formula  symmetry  system  functional  result
vapor-phase conversion of TaI5 and BH3 into TaHI4 and BH2I by exchange of ligands  -  -  ωB97X-D3(BJ)  r(Ta–H) for the bond formed in the first product 1.72 angstrom; Mayer bond order of the new Ta-H bond in the first product 0.93; Hirshfeld charge of Ta in the first product 0.34 e; length of the newly formed B–I bond in the second product 2.10 angstrom; BO_Mayer(B–I) of the new bond in product 2 1.36; Hirshfeld charge at the B center of the second product 0.12 e
vapor-phase conversion of TaCl5 and SiH(CH3)3 into TaHCl4 and SiCl(CH3)3 by exchange of ligands  -  -  ωB97X-D3(BJ)  r(Ta–H) for the bond formed in the first product 1.73 angstrom; Mayer bond order of the new Ta-H bond in the first product 0.96; Hirshfeld charge of Ta in the first product 0.58 e; length of the newly formed Si–Cl bond in the second product 2.08 angstrom; BO_Mayer(Si–Cl) of the new bond in product 2 1.09; Hirshfeld charge at the Si center of the second product 0.39 e
Cu  Fm-3m  Ta-H pair (Ta on Cu's site and interstitial H), 108-site supercell  r2SCAN meta-GGA  Ta–H distance in the lowest-energy configuration found 1.98 angstrom
gaseous TaHF4⁻  -  doublet, anion of: tetrafluorohydridotantalum  ωB97X-D3(BJ)  Ta–H distance 1.785 angstrom; tantalum–fluorine distance (centre to ligand) 1.950 angstrom; smallest angle between two Ta–F bonds at the same Ta atom 84 deg; widest angle at tantalum between two Ta–F bonds 159 deg; smallest F–Ta–H valence angle 86 deg; maximum F-Ta-H angle 115 deg
gaseous TaHI4  -  -  PBE0-D3(BJ)  central-atom-to-ligand Ta-H distance 1.715 angstrom; smallest Ta-I interatomic distance, central atom to ligand 2.621 angstrom; longest Ta-I bond length, centre to ligand 2.651 angstrom; q_IAO of the central Ta 0.77 e; QTAIM atomic charge q(Ta) at the central atom 1.95 e
gaseous TaHCl3⁻  -  triplet, anion of: trichlorohydridotantalum  ωB97X-D3(BJ)  Ta–H distance 1.788 angstrom; tantalum–chlorine distance (centre to ligand) 2.383 angstrom; Cl-Ta-Cl bond angle 113 deg; θ(Cl–Ta–H) 105 deg
gaseous TaHCl4  -  -  PBE0-D3(BJ)  central-atom-to-ligand Ta-H distance 1.722 angstrom; smallest Ta-Cl interatomic distance, central atom to ligand 2.260 angstrom; longest Ta-Cl bond length, centre to ligand 2.290 angstrom; q_IAO of the central Ta 1.21 e; QTAIM atomic charge q(Ta) at the central atom 2.47 e
gaseous TaH2F2  -  name: difluorodihydridotantalum  ωB97X-D3(BJ)  tantalum–hydrogen distance (centre to ligand) 1.751 angstrom; tantalum–fluorine distance (centre to ligand) 1.864 angstrom; F-Ta-F bond angle 134 deg; θ(F–Ta–H) 105 deg; H-Ta-H bond angle 96 deg